the reaction SiF* + H* → HF* + Si* on Co/Si-terminated CoSi2(110) by rev-vdW-DF2 -> r(F···Si) of the scissile bond in the transition structure 1.95 Å, F–H distance in the transition state, forming bond 1.13 Å, ν‡ (magnitude of the imaginary frequency, fixed slab) 916 cm-1, net Bader charge of the adsorbate at the transition state 0.23 e, zero-point energy correction to the forward activation energy -0.09 eV